formula, space group, functional, remark, result, experimental value
WMoAl2, Pm, DFT-LDA, doubtful, average v_F 4.846 10⁵ m/s, -
Cu7Si, Fm-3m, r²SCAN+rVV10, -, N(E) within ~0.2 eV of E_F 0.256 states/eV per atom, -
L12 Pt₃Cr, -, HSE06 hybrid DFT, -, magnetization M 0.78 μB per atom, "saturation moment per atom 0.545 μB (Cu3Au type, 0 K, ordered state)"
MgLu2O4, Fd-3m, DFT (PBEsol), -, lowest ω_opt(Γ) (< 0 if imaginary) 51.99 cm⁻¹; mean electronic dielectric constant ε_∞ 3.885; polarization-averaged long-wavelength refractive index 1.971; Δn (n_e − n_o) 0.000, -